ordered Zr₀.₇₅Ti₀.₂₅Fe₂ (R3m, #160) by DFT-r2SCAN → mean Bader basin volume (Zr) 14.4 Å³, mean Bader basin volume (Ti) 11.6 Å³, mean Bader basin volume (Fe) 14.9 Å³
K₅TlBr₆ (C2/m, #12) by r2SCAN+rVV10 → mean Bader basin volume (K) 21.9 Å³, mean Bader basin volume (Tl) 33.4 Å³, mean Bader basin volume (Br) 46.5 Å³
Ag₂ZrTi₂S₆ (P3̄1m, #162) by DFT-r2SCAN → mean Bader basin volume (Ag) 18.1 Å³, mean Bader basin volume (Zr) 12.4 Å³, mean Bader basin volume (Ti) 9.6 Å³, mean Bader basin volume (S) 24.6 Å³
TiCoSi (Pnma, #62) by DFT-r2SCAN → mean Bader basin volume (Ti) 9.8 Å³, mean Bader basin volume (Co) 13.6 Å³, mean Bader basin volume (Si) 15.2 Å³
Na₂TlCl₅ (Cmcm, #63) by r2SCAN+rVV10 → mean Bader basin volume (Na) 9.6 Å³, mean Bader basin volume (Tl) 18.1 Å³, mean Bader basin volume (Cl) 34.4 Å³
LaNiRhSnAs (P4/nmm, #129) by DFT-r2SCAN → mean Bader basin volume (La) 21.3 Å³, mean Bader basin volume (Ni) 13.7 Å³, mean Bader basin volume (Rh) 21.6 Å³, mean Bader basin volume (Sn) 20.1 Å³, mean Bader basin volume (As) 20.0 Å³
BaCo₂O₄ (Pmmn, #59) by r2SCAN+U → mean Bader basin volume (Ba) 24.8 Å³, mean Bader basin volume (Co) 7.3 Å³, mean Bader basin volume (O) 11.7 Å³
Y₃ScMg₄ (P4/mmm, #123) by DFT-r2SCAN → mean Bader basin volume (Y) 23.7 Å³, mean Bader basin volume (Sc) 19.4 Å³, mean Bader basin volume (Mg) 30.7 Å³
ScNiRuAl (Pmmm, #47) by DFT-r2SCAN → mean Bader basin volume (Sc) 9.4 Å³, mean Bader basin volume (Ni) 16.9 Å³, mean Bader basin volume (Ru) 22.4 Å³, mean Bader basin volume (Al) 7.9 Å³
Rb₂RhCl₆ (Fm3̄m, #225) by r2SCAN+rVV10 → mean Bader basin volume (Rb) 25.7 Å³, mean Bader basin volume (Rh) 12.5 Å³, mean Bader basin volume (Cl) 27.9 Å³
Mg₈Ir₂Ga (C2/m, #12) by DFT-r2SCAN → mean Bader basin volume (Mg) 6.9 Å³, mean Bader basin volume (Ir) 50.5 Å³, mean Bader basin volume (Ga) 44.2 Å³
CsVSe₃ (C222₁, #20) by r2SCAN+rVV10 → mean Bader basin volume (Cs) 34.8 Å³, mean Bader basin volume (V) 9.5 Å³, mean Bader basin volume (Se) 31.7 Å³
La₂Cr₂C₂N (C2/m, #12) by DFT-r2SCAN → mean Bader basin volume (La) 20.2 Å³, mean Bader basin volume (Cr) 9.8 Å³, mean Bader basin volume (C) 14.8 Å³, mean Bader basin volume (N) 11.7 Å³
W₃Cr₄ (I4/mmm, #139) by DFT-r2SCAN → mean Bader basin volume (W) 16.8 Å³, mean Bader basin volume (Cr) 11.7 Å³
La3Pd2Sb4 (C2/m) by r2SCAN+rVV10 → mean Bader basin volume (La) 23.8 Å³, mean Bader basin volume (Pd) 20.7 Å³, mean Bader basin volume (Sb) 32.0 Å³
BaSnRuO6 (P-31c) by DFT-r2SCAN → mean Bader basin volume (Ba) 25.9 Å³, mean Bader basin volume (Sn) 10.3 Å³, mean Bader basin volume (Ru) 9.5 Å³, mean Bader basin volume (O) 15.7 Å³